Simulation summary

According to r2SCAN meta-GGA, platinum at the tungsten position (PtW) in monoclinic WAs$_2$ (space group C2/m, monoclinic) (doped with 8.33% platinum) has an a of 9.065 Å, a b-axis length of 3.439 Å, a cell length c of 7.651 Å, an average distance from the dopant site to its 11 nearest neighbors of 2.910 Å and a relative change in volume per atom of 1.366 %.
At the DFT (PBEsol) level, triclinic Pb$_7$S$_3$Se$_2$Te$_2$ (space group P1, triclinic) shows an a of 4.322 Å, a b-axis length of 9.676 Å and a cell length c of 10.57 Å.
According to r2SCAN meta-GGA, K replacing Rb in CuRbCs₄O₂Se (space group P4/mmm) (1 in 4) has an a of 5.909 Å, a cell length c of 9.018 Å, an average distance from the dopant site to its 2 nearest neighbors of 2.626 Å and a relative change in volume per atom of -0.508 %.
At the r2SCAN meta-GGA level, CuB2SnO6 (space group P-1) shows an a of 4.659 Å, a b-axis length of 4.694 Å and a cell length c of 5.507 Å.